Within r²SCAN+rVV10, the clean Cu(100) surface after uptake of 15.8 Cl atoms/nm² (cell area 1.01 nm²) (remark: a rebuilt layer, which a real surface needn't reach; from a provisional projection) is found to have a mean ICOHP of the intact back bonds to Cu before the modification (lifted surface Cu bonded to 3 Cl of the added atoms) of -1.09 eV and a mean ICOHP of the intact back bonds to Cu after the modification (lifted surface Cu bonded to 3 Cl of the added atoms) of -0.59 eV.